Within collision-limit rate theory on ωB97M-V//ωB97X-D3(BJ), the gas-phase protolysis Co(acac)2 + (CH3)3CNH2 → Co((CH3)3CNH)(acac) + Hacac (Hacac: acetylacetone (enol), acac: acetylacetonate) (remark: this method missed its lab check on rates; no saddle was found, and the real rate may be far lower) is found to have a log10 of an upper bound on the reaction probability per collision (100 °C, high-pressure limit) of -19.8, a log10 of an upper bound on the reaction probability per collision (200 °C, high-pressure limit) of -15.4, a log10 of an upper bound on the reaction probability per collision (300 °C, high-pressure limit) of -12.5 and a log10 of an upper bound on the reaction probability per collision (400 °C, high-pressure limit) of -10.5. the homogeneous gas reaction in which Hf(CH3)3I and Al(CH3)3 swap ligands to yield Hf(CH3)4 and Al(CH3)2I was studied in collision-limit rate theory on ωB97M-V//ωB97X-D3(BJ) (remark: not checked against measurements; no saddle was found, and the real rate may be far lower), where its log10 of an upper bound on the reaction probability per collision (100 °C, high-pressure limit) equals -5.3, its log10 of an upper bound on the reaction probability per collision (200 °C, high-pressure limit) equals -4.1, its log10 of an upper bound on the reaction probability per collision (300 °C, high-pressure limit) equals -3.4 and its log10 of an upper bound on the reaction probability per collision (400 °C, high-pressure limit) equals -2.8. Within collision-limit rate theory on ωB97M-V//ωB97X-D3(BJ), the vapour-phase ligand metathesis BH(CH3)2 + BH3 → 2 BH2CH3 (remark: not checked against measurements; no saddle was found, and the real rate may be far lower; the pair may be trapped as a complex) is found to have a log10 of an upper bound on the reaction probability per collision (100 °C, high-pressure limit) of -0.1, a log10 of an upper bound on the reaction probability per collision (200 °C, high-pressure limit) of -0.1, a log10 of an upper bound on the reaction probability per collision (300 °C, high-pressure limit) of -0.1 and a log10 of an upper bound on the reaction probability per collision (400 °C, high-pressure limit) of -0.1. Within collision-limit rate theory on ωB97M-V//ωB97X-D3(BJ), the gas-phase ligand exchange MoHCp(CO)3 + Al(CH3)3 → MoH(CH3)(CO)3 + Al(CH3)2Cp (remark: not checked against measurements; no saddle was found, and the real rate may be far lower) is found to have a log10 of an upper bound on the reaction probability per collision (100 °C, high-pressure limit) of -34.5, a log10 of an upper bound on the reaction probability per collision (200 °C, high-pressure limit) of -26.8, a log10 of an upper bound on the reaction probability per collision (300 °C, high-pressure limit) of -21.8 and a log10 of an upper bound on the reaction probability per collision (400 °C, high-pressure limit) of -18.3.